DFT results

crystal; symmetry; system; functional; remark; result
α-cristobalite SiO2(101) with 4.9 single silanols per nm²; -; "N atom (in C11H24N3Zr; bonded to 2 C and Zr; accepting an H bond from O; one of 2 alike) of reacted ZrCp(NMe2)3 (turned into C11H24N3Zr (with H from the slab, on O)), coverage 0.61 per nm²"; r2SCAN ΔSCF on r2SCAN+rVV10 geometries; "not checked against measurements; other products may be lower"; "ΔEB N 1s relative to ZrCp(NMe2)3 in the gas phase, N with 2 C and Zr neighbours, averaged over 3 atoms 0.26 eV; initial-state part of the N 1s shift (relative to N bonded to 2 C and Zr in gaseous ZrCp(NMe2)3, a mean over 3 such atoms) 0.81 eV; final-state (screening) part of the N 1s shift (relative to N bonded to 2 C and Zr in gaseous ZrCp(NMe2)3, a mean over 3 such atoms) -0.55 eV"
cubic copper(I) oxide (Cu2O); Pn-3m; Cu-site Zn adjacent to O-site N, charge 0, atom: N with 3 Cu at 1.82 Å and 1 Zn at 1.83 Å, part of the defect; PBEsol ΔSCF on r2SCAN geometries; "such values missed their lab check; less sure, as charge may have moved towards the hole"; N 1s core-level shift with respect to N_O in the -1 charge state 0.86 eV
a-Ta2O5 with OH coverage of 4.7 nm⁻²; -; "N atom (in C4H12HfN2; bonded to 2 C and Hf; one of 2 alike) of the adsorbed product of the step O-H* + O-Hf(NMe2)3* → (O)2Hf(NMe2)2* + HNMe2 (earlier: Hf(NMe2)4 binds at O-H and loses NMe2 as HNMe2), coverage 0.79 × 10¹⁴ cm⁻²"; HSE06 ΔSCF on r2SCAN+rVV10 geometries; "not checked against measurements; one small patch, and a learned potential made the glass; the surface is metastable, as it has a lower form; the product may have lower forms"; N 1s CLS vs. the N site with one Hf and 2 C as bonded neighbours in gas-phase TDMAHf -0.36 eV
clean (0001) surface of ruthenium; -; N atom (bonded to 2 C and Mo, and to Ru of the surface) of intact adsorbed Mo(NtBu)2(NMe2)2, coverage 0.63 × 10¹⁴ cm⁻²; PBEsol ΔSCF on r2SCAN+rVV10 geometries; "not checked against measurements; partly dissociated, with a bond stretched by over 18%"; core-level N 1s binding-energy shift (relative to N bonded to 2 C and Mo in gaseous Mo(NtBu)2(NMe2)2, after adding the adsorbate-free surface's work function) 0.04 eV
uncovered (111) face of In2O3 in its bixbyite form; -; N atom (bonded to 2 C and Si, and to In of the surface) of intact adsorbed SiMe3(NMe2), coverage 0.56 × 10¹⁴ cm⁻²; r2SCAN ΔSCF on r2SCAN+rVV10 geometries; not checked against measurements; "EB(N 1s) − EB(N 1s of N bonded to 2 C and one Si in SiMe3(NMe2) gas) 0.93 eV; initial-state contribution to the N 1s core-level shift relative to N bonded to 2 C and Si in gas-phase SiMe3(NMe2) 2.46 eV; final-state contribution to the N 1s core-level shift relative to N bonded to 2 C and Si in gas-phase SiMe3(NMe2) -1.53 eV"
TiN(111)/o-Hf0.5Zr0.5O2/TiN(111) capacitor; -; "N atom (bonded to 2 Ti at 2.10 to 2.16 Å and 3 Zr at 2.16 to 2.26 Å; 2.4 Å from the defect's centre; 1.3 Å outside the electrode's outer plane that the polarization points towards) at a Ti vacancy (in the electrode's outer plane that the polarization points towards) in a stack"; PBEsol ΔSCF on r2SCAN geometries; "atoms' shifts narrowly missed their lab check; one small model of the interface; atoms move off their sites; the stack's own moments are left out"; "XPS binding-energy shift of N 1s from the same atom's defect-free value -0.55 eV; initial-state contribution to the N 1s core-level shift relative to the same atom without the defect -0.58 eV; final-state component of the N 1s CLS vs. the same atom in the defect-free cell 0.03 eV"
a-InGaZnO4 with OH coverage of 6.9 nm⁻²; -; N atom (bonded to 2 C and Ta, and to Ga of the surface) of intact adsorbed Ta(NMe2)5, coverage 0.86 × 10¹⁴ cm⁻²; PBEsol ΔSCF on r2SCAN+rVV10 geometries; "not checked against measurements; one small patch, and a learned potential made the glass; the surface is metastable, as it has a lower form; at best metastable, as a reacted form is lower"; N 1s binding energy shift with respect to N bonded to 2 C and Ta in gaseous pentakis(dimethylamido)tantalum, average of 5 such atoms 0.02 eV
a-HfO2 (6.7 F/nm²); -; "N atom (bonded to 2 C and Hf, and to Hf of the surface; one of 2 alike) of intact adsorbed HfCp(NMe2)3, coverage 0.84 × 10¹⁴ cm⁻²"; r2SCAN ΔSCF on r2SCAN+rVV10 geometries; "not checked against measurements; one small patch, and a learned potential made the glass; the surface is metastable, as it has a lower form"; "N 1s binding-energy shift relative to gas-phase HfCp(NMe2)3 (N bonded to 2 C and Hf), averaged over 3 atoms of this kind 1.03 eV; initial-state effect on the N 1s CLBE shift, referenced to N bonded to 2 C and Hf in HfCp(NMe2)3 vapor, mean over 3 such atoms 2.09 eV; ΔBE_FS(N 1s) vs. N bonded to 2 C and Hf in gas-phase CpHf(NMe2)3, averaged over 3 such atoms -1.06 eV"
wurtzite gallium(III) nitride; -; interstitial H adjacent to Ga-site Be, charge 0, atom: N with 1 Be at 1.70 Å and 3 Ga at 1.95 to 1.97 Å, 1.7 Å from the defect; r2SCAN ΔSCF; such values missed their lab check; "N 1s core-level shift relative to the perfect crystal -0.20 eV; N 1s initial-state CLS vs. defect-free bulk -0.28 eV; final-state term of the N 1s CLS (referenced to the defect-free bulk) 0.08 eV"
clean (110) face of SnO2 in the rutile structure; -; "N atom (in C2H6N; bonded to 2 C, and to Sn of the surface) of reacted HfCp(NMe2)3 (split into C9H17HfN2 (on O) and C2H6N (on Sn)), coverage 0.78 × 10¹⁴ cm⁻²"; r2SCAN ΔSCF on r2SCAN+rVV10 geometries; "not checked against measurements; other products may be lower"; "N 1s binding-energy shift relative to gas-phase HfCp(NMe2)3 (N bonded to 2 C and Hf), averaged over 3 atoms of this kind 0.73 eV; initial-state effect on the N 1s CLBE shift, referenced to N bonded to 2 C and Hf in HfCp(NMe2)3 vapor, mean over 3 such atoms 2.02 eV; ΔBE_FS(N 1s) vs. N bonded to 2 C and Hf in gas-phase CpHf(NMe2)3, averaged over 3 such atoms -1.29 eV"
clean (111) surface of copper; -; "N atom (in H3N2; bonded to 2 H and N, and to Cu of the surface) of the adsorbed product of the step N2H4 → NHNH2* + H* (N2H4 dissociates at a bond to H), coverage 1.14 × 10¹⁴ cm⁻²"; PBEsol ΔSCF on r2SCAN+rVV10 geometries; "not checked against measurements; the product may have lower forms"; N 1s binding energy shift with respect to N bound to 2 H and another N in gaseous N2H4 (adsorbate-free surface's work function added) -0.82 eV
zinc-blende ZnS(110) with one H2S per top-layer Zn, one third dissociated to SH + H; -; "N atom (in C5H16NSi, which has no bond to the surface; bonded to H, 2 C and Si; donating an H bond to S) of reacted SiMe3(NMe2) (turned into C5H16NSi (with H from the slab, with no bond to the surface)), coverage 0.82 × 10¹⁴ cm⁻²"; r2SCAN ΔSCF on r2SCAN+rVV10 geometries; "not checked against measurements; the surface is metastable, as it has a lower form; other products may be lower"; "EB(N 1s) − EB(N 1s of N bonded to 2 C and one Si in SiMe3(NMe2) gas) 2.58 eV; initial-state contribution to the N 1s core-level shift relative to N bonded to 2 C and Si in gas-phase SiMe3(NMe2) 3.85 eV; final-state contribution to the N 1s core-level shift relative to N bonded to 2 C and Si in gas-phase SiMe3(NMe2) -1.27 eV"
bare cubic TaN(100), distorted; -; "N atom (in C12H30N4W; bonded to 2 C and W, and to Ta of the surface) of reacted W(NtBu)2(NMe2)2 (split into C10H24N3W (on N and Ta) and C2H6N (on Ta)), coverage 0.65 per nm²"; PBEsol ΔSCF on r2SCAN+rVV10 geometries; "not checked against measurements; the thin slab distorts; the surface is metastable, as it has a lower form; the slab is probably too thin, so it may be 0.4 eV off; other products may be lower"; core-level N 1s binding-energy shift (relative to N bonded to 2 C and W in gaseous W(NtBu)2(NMe2)2, after adding the adsorbate-free surface's work function) -1.14 eV
bare TiN(100) surface; -; "N atom (in C9H24N3Zr; bonded to 2 C and Zr) of the adsorbed product of the step Zr(NEtMe)4 → Zr(NEtMe)3* + NEtMe*, coverage 0.86 × 10¹⁴ cm⁻²"; PBEsol ΔSCF on r2SCAN+rVV10 geometries; "not checked against measurements; the product may have lower forms; the hole is probably overscreened in this small cell"; core-level N 1s binding-energy shift (relative to N bonded to 2 C and Zr in gaseous Zr(NEtMe)4, after adding the adsorbate-free surface's work function) -1.05 eV
Si(100)-(2×1), with one H on each dimer atom; -; "N atom (in C5H12CuNO; bonded to 3 C and Cu) of the adsorbed product of the step Si-H* + Cu(dmap)2 → Si-Cu(dmap)* + Hdmap (dmap = 1-dimethylamino-2-propoxo), coverage 0.85 per nm²"; PBEsol ΔSCF on r2SCAN+rVV10 geometries; "not checked against measurements; the product may have lower forms"; N 1s binding energy shift relative to N bonded to 3 H in gas-phase NH3 -0.70 eV
amorphous Si3N4 with 4.3 F and 4.3 NH per nm²; -; N atom (bonded to 2 C, and to Si of the surface) of intact adsorbed pyridine, coverage 0.86 per nm²; HSE06 ΔSCF on r2SCAN+rVV10 geometries; "not checked against measurements; one small patch, and a learned potential made the glass; the surface is metastable, as it has a lower form; less sure, as electrons probably drifted into a level that the hole pulls down"; core-level N 1s binding-energy shift relative to N bonded to 2 C in gaseous pyridine 1.24 eV
SiO2/GaN structure with polar interfaces; -; "N atom (bonded to 1 O at 1.49 Å and 2 Ga at 1.94 to 1.95 Å; bonded to the added O; 1.0 Å into the GaN from the interface at the Ga face (0001) of GaN) at a Ga dangling bond (backed by three N) with added O (charge +1; 0.3 Å into the GaN from the interface at the Ga face (0001) of GaN) in a stack"; r2SCAN ΔSCF on HSE06 geometries; "atoms' shifts narrowly missed their lab check; one small model of the interface"; N 1s core-level shift (CLS) from the mean binding energy inside the GaN in the absence of the defect 2.08 eV
bare GaAs(110); -; N atom (bonded to 2 H and N, and to Ga of the surface) of intact adsorbed N2H4, coverage 0.74 per nm²; HSE06 ΔSCF on r2SCAN+rVV10 geometries; not checked against measurements; N 1s binding energy minus that of N bonded to 2 H and N in gaseous N2H4 -0.17 eV
rhombohedral LAO; R-3c; O-site N adjacent to Al-site Hf, charge 0, atom: N with 1 Al at 1.86 Å, 1 Hf at 1.98 Å and 4 La at 2.51 to 2.91 Å, part of the defect; r2SCAN ΔSCF; such values missed their lab check; "N 1s core-level shift with respect to N_O in the -1 charge state 0.44 eV; N 1s initial-state CLS vs. N_O (q = -1) 0.49 eV; final-state relaxation contribution to the N 1s BE shift (reference: N on the O sublattice at charge -1) -0.05 eV"
Si3N4 on the polar faces of GaN; -; "N atom (bonded to 3 Ga at 1.84 to 1.86 Å; 0.0 Å from the defect's centre; 0.8 Å into the GaN from the interface at the N face (000-1) of GaN) at an N dangling bond (backed by three Ga) (charge -1; 0.8 Å into the GaN from the interface at the N face (000-1) of GaN) in a stack"; HSE06 ΔSCF; "atoms' shifts narrowly missed their lab check; one small model of the interface"; XPS binding-energy shift of N 1s from the same atom's defect-free value -2.67 eV
2H-aluminum nitride; -; Al-site Sc adjacent to Al-site Ca, charge -1, atom: N with 2 Al at 1.82 Å, 1 Sc at 2.00 Å and 1 Ca at 2.20 Å, 2.0 Å from the defect; PBEsol ΔSCF on r2SCAN geometries; such values missed their lab check; N 1s core-level shift relative to the perfect crystal -1.53 eV
Si3N4 on the polar faces of Al0.25Ga0.75N; -; "N atom (bonded to 1 Si at 1.78 Å, 1 Al at 1.92 Å and 2 Ga at 1.99 to 2.07 Å; 0.0 Å from the defect's centre; 0.6 Å into the Al0.25Ga0.75N from the interface at the N face (000-1) of Al0.25Ga0.75N) at an N dangling bond (backed by two Ga and one Al) (charge +1; 0.6 Å into the Al0.25Ga0.75N from the interface at the N face (000-1) of Al0.25Ga0.75N) in a stack"; PBEsol ΔSCF on HSE06 geometries; "atoms' shifts narrowly missed their lab check; one small model of the interface; the defect has rebonded away from its first site"; "N 1s core-level shift (CLS) from the mean binding energy inside the Al0.25Ga0.75N in the absence of the defect 0.96 eV; N 1s binding energy shift due to initial-state effects, relative to the line averaged over the Al0.25Ga0.75N interior before the defect is introduced 0.84 eV; N 1s CLS, final-state term (zero at the mean line inside defect-free Al0.25Ga0.75N) 0.12 eV"
bare anatase TiO2(101); -; "N atom (in C2H6N; bonded to 2 C, and to Ti of the surface; one of 2 alike) of the adsorbed product of the step Hf(NMe2)3* → Hf(NMe2)2* + NMe2* (earlier: Hf(NMe2)4 dissociates at its bond to NMe2), coverage 0.86 per nm²"; PBEsol ΔSCF on r2SCAN+rVV10 geometries; "not checked against measurements; the product may have lower forms"; N 1s CLS vs. the N site with one Hf and 2 C as bonded neighbours in gas-phase TDMAHf 0.27 eV
a-Al2O3 with OH coverage of 7.2 nm⁻²; -; N atom (bonded to 2 C and Zr, and to Al of the surface) of intact adsorbed Zr(NMe2)4, coverage 0.45 × 10¹⁴ cm⁻²; r2SCAN ΔSCF on r2SCAN+rVV10 geometries; "not checked against measurements; one small patch, and a learned potential made the glass; the surface is metastable, as it has a lower form; at best metastable, as a reacted form is lower"; "N 1s BE shift vs. N bonded to 2 C and Zr in TDMAZ vapor 0.45 eV; initial-state effect on the N 1s XPS shift from N bound to 2 C and Zr in the free Zr(NMe2)4 molecule 0.96 eV; screening part of the nitrogen 1s chemical shift, ref. N bound to 2 C and Zr in gaseous TDMAZ -0.51 eV"
hydroxylated (0001) surface of hexagonal La2O3 with 10.0 OH groups per nm²; -; "N atom (in C7H11NZr; bonded to 2 C and Zr; accepting an H bond from O) of the adsorbed product of the step O-H* + O-Zr(C5H5)(NMe2)2* → (O)2Zr(C5H5)(NMe2)* + HNMe2 (earlier: ZrCp(NMe2)3 binds at O-H and loses NMe2 as HNMe2), coverage 0.83 × 10¹⁴ cm⁻²"; r2SCAN ΔSCF on r2SCAN+rVV10 geometries; "not checked against measurements; one of several forms of this termination; the surface is metastable, as it has a lower form; the product may have lower forms; a little less sure, as it converged slowly"; "ΔEB N 1s relative to ZrCp(NMe2)3 in the gas phase, N with 2 C and Zr neighbours, averaged over 3 atoms -1.83 eV; final-state (screening) part of the N 1s shift (relative to N bonded to 2 C and Zr in gaseous ZrCp(NMe2)3, a mean over 3 such atoms) -0.78 eV"
SiO2-covered Si3N4; -; "N atom (bonded to 3 Si at 1.73 to 1.79 Å; 2.5 Å from the defect's centre; 3.2 Å into the amorphous Si3N4 from the interface) at interstitial O (charge -2; 2.6 Å into the amorphous Si3N4 from the interface) in a stack"; r2SCAN ΔSCF on HSE06 geometries; "atoms' shifts narrowly missed their lab check; one small model of the interface"; XPS binding-energy shift of N 1s from the same atom's defect-free value -2.06 eV
bare β-Ga2O3(010); -; N atom (bonded to 2 C, and to Ga of the surface) of intact adsorbed pyridine, coverage 0.73 per nm²; PBEsol ΔSCF on r2SCAN+rVV10 geometries; "not checked against measurements; the surface is metastable, as it has a lower form; less sure, as electrons probably drifted into a level that the hole pulls down"; core-level N 1s binding-energy shift relative to N bonded to 2 C in gaseous pyridine 1.58 eV
bare InP(110) surface; -; "N atom (bonded to 2 C and Hf, and to In of the surface; one of 2 alike) of intact adsorbed Hf(NMe2)4, coverage 0.68 × 10¹⁴ cm⁻²"; PBEsol ΔSCF on r2SCAN+rVV10 geometries; not checked against measurements; N 1s CLS vs. the N site with one Hf and 2 C as bonded neighbours in gas-phase TDMAHf 0.38 eV
monoclinic ZrO2(-111) hydroxylated to 4.5 bridged OH groups/nm²; -; "N atom (bonded to 2 C and Sn, and to Zr of the surface; one of 2 alike) of intact adsorbed Sn(NMe2)4, coverage 0.75 × 10¹⁴ cm⁻²"; HSE06 ΔSCF on r2SCAN+rVV10 geometries; "not checked against measurements; a bond of the surface opens"; N 1s binding energy shift with respect to N bound to 2 C and one Sn in gas-phase TDMASn -0.42 eV
bare Ge(100), with buckled dimers (p(2×2)); -; "N atom (in C9H17N2Zr; bonded to 2 C and Zr) of the adsorbed product of the step ZrCp(NMe2)3 → Zr(C5H5)(NMe2)2* + NMe2*, coverage 0.78 per nm²"; r2SCAN ΔSCF on r2SCAN+rVV10 geometries; "not checked against measurements; the product may have lower forms"; "ΔEB N 1s relative to ZrCp(NMe2)3 in the gas phase, N with 2 C and Zr neighbours, averaged over 3 atoms 0.54 eV; initial-state part of the N 1s shift (relative to N bonded to 2 C and Zr in gaseous ZrCp(NMe2)3, a mean over 3 such atoms) 2.19 eV; final-state (screening) part of the N 1s shift (relative to N bonded to 2 C and Zr in gaseous ZrCp(NMe2)3, a mean over 3 such atoms) -1.65 eV"
Si4O5N2 on Si(001); -; "N atom (bonded to 3 Si at 1.70 to 1.77 Å; 2.5 Å from the defect's centre; 0.4 Å into the amorphous Si4O5N2 from the interface) at an O vacancy with added NH (charge 0; 0.2 Å into the amorphous Si4O5N2 from the interface) in a stack"; r2SCAN ΔSCF on HSE06 geometries; "atoms' shifts narrowly missed their lab check; one small model of the interface"; XPS binding-energy shift of N 1s from the same atom's defect-free value 0.20 eV
Al2O3 on Al0.25Ga0.75N(0001); -; "N atom (bonded to 2 Al at 1.89 to 2.15 Å and 2 Ga at 1.94 to 1.96 Å; 3.2 Å from the defect's centre; 0.8 Å into the Al0.25Ga0.75N from the interface at the N face (000-1) of Al0.25Ga0.75N) at an N dangling bond (backed by three Al) (charge 0; spin moment 1 μB; 1.3 Å into the Al0.25Ga0.75N from the interface at the N face (000-1) of Al0.25Ga0.75N) in a stack"; HSE06 ΔSCF; "atoms' shifts narrowly missed their lab check; one small model of the interface; the glass has partly ordered; the mean of any spin-split line"; N 1s core-level shift (CLS) from the mean binding energy inside the Al0.25Ga0.75N in the absence of the defect -0.38 eV